Computed values

* AlGaSe$_{3}$ (space group Cc): HISS hole mass (harmonic mean over directions) 0.533 m_e, shear modulus (Hill average) 18.35 GPa, Young's modulus (Hill average) 45.47 GPa, highest zone-centre vibration of the computed cell 439.7 cm⁻¹, energy of mixing from Ga2Se3 and Al2Se3 in the I41md structure 1.883 meV/atom, Poisson's ratio (Hill average) 0.239
* CaAgSeCl (space group R$\bar{3}$m): mBJ hole mass (harmonic mean over directions) 1.106 m_e
* BaSrY$_{4}$O$_{8}$ (space group F$\bar{4}$3m): LAK hole mass (harmonic mean over directions) 1.667 m_e
* Lu$_{4}$Se$_{3}$S$_{3}$ (space group Pmc2$_{1}$): r2SCAN meta-GGA hole mass (harmonic mean over directions) 0.891 m_e
* strontium dithionate (space group R3): rVV10 (remark: doubtful) hole mass (harmonic mean over directions) 1.877 m_e
* C$_{5}$As$_{4}$ (space group R3c): PBEsol+D3(BJ) hole mass (harmonic mean over directions) 1.063 m_e
* Rb$_{2}$CaCd$_{2}$O$_{4}$ (space group C2/m): r2SCAN meta-GGA (remark: doubtful) hole mass (harmonic mean over directions) 1.904 m_e
* Sr$_{6}$S$_{5}$Se (space group C2/m): GGA-PBEsol hole mass (harmonic mean over directions) 0.486 m_e, shear modulus (Hill average) 33.57 GPa, Young's modulus (Hill average) 82.80 GPa, Poisson's ratio (Hill average) 0.233, longitudinal speed of sound in a polycrystal 4.971 km/s
* Pb4SSeTe2 (space group Pmm2, #25): r2SCAN meta-GGA hole mass (harmonic mean over directions) 0.124 m_e
* Ag$_{4}$Au$_{2}$TaNbSe$_{8}$ (space group P$\bar{4}$m2): GGA-PBEsol hole mass (harmonic mean over directions) 0.515 m_e, shear modulus (Hill average) 13.87 GPa, Young's modulus (Hill average) 35.84 GPa, elastic constant C11 42.16 GPa, elastic constant C12 25.04 GPa, elastic constant C13 14.36 GPa
* NaLiZn$_{2}$I$_{6}$ (space group Cm): GGA-PBEsol (remark: doubtful) hole mass (harmonic mean over directions) 0.718 m_e
* BaSr$_{2}$CaTe$_{4}$ (space group Cmmm): GGA-PBEsol hole mass (harmonic mean over directions) 0.326 m_e, shear modulus (Hill average) 21.12 GPa, Young's modulus (Hill average) 53.00 GPa, highest zone-centre vibration of the computed cell 176.9 cm⁻¹, energy of mixing from Ba3CaTe4 and Sr3CaTe4 in the Cmmm structure -4.629 meV/atom, Poisson's ratio (Hill average) 0.254
* ZrOsIrAl (space group F$\bar{4}$3m): GGA-PBEsol hole mass (harmonic mean over directions) 0.128 m_e, shear modulus (Hill average) 119.5 GPa, Young's modulus (Hill average) 306.5 GPa, elastic constant C11 389.8 GPa, elastic constant C12 158.6 GPa
* LiZn$_{2}$GaS$_{4}$ (space group I$\bar{4}$2m): r2SCAN meta-GGA hole mass (harmonic mean over directions) 0.590 m_e
* In$_{2}$Ga$_{3}$AlP$_{2}$As$_{4}$ (space group P1): DFT-LDA hole mass (harmonic mean over directions) 0.146 m_e, energy of mixing from Ga5AlP2As4 and In5AlP2As4 in the R3 structure 10.54 meV/atom
* LuAl$_{2}$N$_{3}$ (space group Imm2): r2SCAN meta-GGA hole mass (harmonic mean over directions) 1.579 m_e
* RbLiSnCl$_{6}$ (space group P312): BLYP (remark: doubtful) hole mass (harmonic mean over directions) 5.605 m_e
* sodium tetraiodoaluminate (space group I$\bar{4}$): DFT-LDA (remark: doubtful) hole mass (harmonic mean over directions) 0.897 m_e
* InPOS3 (space group P1): GGA-PBEsol (remark: doubtful: two programs disagree under PBEsol) hole mass (harmonic mean over directions) 1.247 m_e
* Ga$_{3}$Al$_{3}$P$_{4}$As$_{2}$ (space group P3m1): GGA-PBEsol hole mass (harmonic mean over directions) 0.251 m_e, shear modulus (Hill average) 46.27 GPa, Young's modulus (Hill average) 116.4 GPa, elastic constant C11 150.2 GPa, elastic constant C12 49.26 GPa
* Cs$_{2}$SnH$_{6}$ (space group Fm$\bar{3}$m): AM05 hole mass (harmonic mean over directions) 1.329 m_e
* KAgTe (space group P63/mmc): GGA-PBEsol hole mass (harmonic mean over directions) 0.113 m_e, shear modulus (Hill average) 15.85 GPa, Young's modulus (Hill average) 39.85 GPa, elastic constant C11 81.40 GPa, elastic constant C12 37.94 GPa
* BrI$_2$LiNa$_2$ (space group No. 63): r2SCAN meta-GGA (remark: doubtful) hole mass (harmonic mean over directions) 0.916 m_e
* BaInSb (space group P3m1): AK13 hole mass (harmonic mean over directions) 1.178 m_e